formula & symmetry & case & theory & remark & result \\
\hline
cristobalite-like germanium(IV) selenide & I-42d & point defect Na(Ge) & HSE06 & this charge state isn't settled & nearest-neighbor Na-Se distance (charge state +3) 2.89 Å; off-center displacement of Na (charge state +3) 1.77 Å; nearest-neighbor Na-Se distance (charge state +1) 2.70 Å; off-center displacement of Na (charge state +1) 1.92 Å; nearest-neighbor Na-Se distance (charge state 0) 2.71 Å; off-center displacement of Na (charge state 0) 1.95 Å \\
alpha-diarsenic triselenide & - & point defect Na(As), on the 4e site with 3 Se neighbours at a mean 2.42 Å & HSE06 & - & nearest-neighbor Na-Se distance (charge state +2) 2.86 Å; off-center displacement of Na (charge state +2) 1.51 Å; nearest-neighbor Na-Se distance (charge state 0) 2.98 Å; off-center displacement of Na (charge state 0) 1.22 Å; nearest-neighbor Na-Se distance (charge state -2) 2.85 Å; off-center displacement of Na (charge state -2) 0.49 Å \\